DFT results

| compound | symmetry | case | method | remark | result |
|---|---|---|---|---|---|
| Al12NiRu | Amm2, orthorhombic | neutral Al vacancy defect (next to 10 Al and 1 Ru), 42 atoms per supercell | DFT-PBEsol | - | electronic density of states near the Fermi level (within about 0.4 eV) 0.369 states/eV per atom |
| Ca2Pt3PdSi4 | C222 | neutral Si interstitial, 30-atom cell | DFT-PBEsol | - | electronic density of states near the Fermi level (within about 0.4 eV) 0.372 states/eV per atom |
| ordered Sc7Hf0.5Ti0.5 | Amm2, orthorhombic | neutral Hf self-interstitial, 32 atoms per supercell | WC | - | electronic density of states near the Fermi level (within about 0.4 eV) 1.503 states/eV per atom |
| Pt5Ir4 | I4/mmm, tetragonal | - | r2SCAN+D3(BJ) | - | electronic density of states near the Fermi level (within about 0.4 eV) 1.328 states/eV per atom |
| Ni5Co4Fe3 | P2/m, monoclinic | - | DFT-PBEsol | - | electronic density of states near the Fermi level (within about 0.4 eV) 0.892 states/eV per atom; spin polarization around the Fermi energy -42.11 %; maximum local spin moment 2.723 μ_B |
| NiCrBaAs2 | I-4m2, tetragonal | neutral Cr vacancy defect, 25 atoms per supercell | DFT-r2SCAN | doubtful | electronic density of states near the Fermi level (within about 0.4 eV) 0.444 states/eV per atom; spin polarization around the Fermi energy 36.71 %; total spin magnetic moment of the cell 4.354 μ_B; maximum local spin moment 2.525 μ_B |
| Cu3ScY2 | P4/mmm, tetragonal | neutral Y vacancy defect, 24 atoms per supercell | DFT (LDA) | - | electronic density of states near the Fermi level (within about 0.4 eV) 0.821 states/eV per atom |
| 6H-FeBaO3 | - | Rh incorporated on the Fe sublattice (site 1 of 2), site fraction 1/6 | mBEEF | - | electronic density of states near the Fermi level (within about 0.4 eV) 0.272 states/eV per atom; spin polarization around the Fermi energy -29.49 %; total spin magnetic moment of the cell 18.45 μ_B; maximum local spin moment 3.868 μ_B |
| Al2Pt3Mg3 | P6_3/mcm, hexagonal | Sn incorporated on the Al sublattice, site fraction 1/8 | optPBE-vdW | - | electronic density of states near the Fermi level (within about 0.4 eV) 0.345 states/eV per atom |
| VMoS4 | C2/m, monoclinic | - | rev-vdW-DF2 | - | electronic density of states near the Fermi level (within about 0.4 eV) 0.547 states/eV per atom |
| NiAs-type aluminum phosphide | - | Si incorporated on the P sublattice, x_Si = 2.78% | MGGAC | - | electronic density of states near the Fermi level (within about 0.4 eV) 0.147 states/eV per atom |
| NbZr5C5 | C2/m, monoclinic | - | DFT-r2SCAN | - | electronic density of states near the Fermi level (within about 0.4 eV) 0.314 states/eV per atom |
| AuZrGe2 | P4/mmm, tetragonal | - | DFT-PBEsol | - | electronic density of states near the Fermi level (within about 0.4 eV) 0.442 states/eV per atom |
| PtCoFe2B2 | Fmm2, orthorhombic | neutral B vacancy defect, 36 atoms per supercell | DFT-PBEsol | - | electronic density of states near the Fermi level (within about 0.4 eV) 0.818 states/eV per atom; spin polarization around the Fermi energy -37.31 %; total spin magnetic moment of the cell 32.1 μ_B; maximum local spin moment 2.288 μ_B |
| ZnNi6Fe | P4/mmm, tetragonal | neutral Ni vacancy defect (next to 2 Fe, 8 Ni and 2 Zn), 32 atoms per supercell | DFT-r2SCAN | - | electronic density of states near the Fermi level (within about 0.4 eV) 0.692 states/eV per atom; spin polarization around the Fermi energy -52.18 %; total spin magnetic moment of the cell 24.64 μ_B; maximum local spin moment 3.116 μ_B |
| InCu2 | Fd-3m, cubic | - | vdW-DF-cx | doubtful | electronic density of states near the Fermi level (within about 0.4 eV) 0.281 states/eV per atom |